{"formula": "As3B2In2Sb", "sg": "Cm", "case": "neutral In-site vacancy (V_In) (next to 2 As and 2 Sb), relative to the pure elements, supercell of 48 atoms", "xc": "N12", "remark": "doubtful: it includes the strain energy of another functional's geometry", "defect formation energy [eV]": -0.6}
{"formula": "TiIrAl3", "sg": "Pm-3m", "case": "neutral Ir vacancy, 30-atom cell, from the pure elements", "xc": "DFT-LDA", "remark": "doubtful: it includes the strain energy of another functional's geometry", "defect formation energy [eV]": 3.6}